Q: What does PBE0-D3(BJ) give for the gas-phase reaction TiF4 → TiF3 + F?
A: The Ti-F bond length to the leaving ligand in the reactant is 1.741 Å, the summed Wiberg-Mayer bond order to the departing ligand is 0.90, the relaxed force constant of the cleaved bond, before cleavage is 475 N/m, the Bader fragment charge of the leaving ligand before dissociation is -0.62 e and the vertical bond dissociation energy, electronic energy only is 581 kJ/mol.

Q: What does PBE0-D3(BJ) give for the gas-phase reaction TiF3Cl → TiF2Cl + F?
A: The Ti-F bond length to the leaving ligand in the reactant is 1.737 Å, the summed Wiberg-Mayer bond order to the departing ligand is 0.92, the relaxed force constant of the cleaved bond, before cleavage is 476 N/m, the Bader fragment charge of the leaving ligand before dissociation is -0.61 e and the vertical bond dissociation energy, electronic energy only is 569 kJ/mol.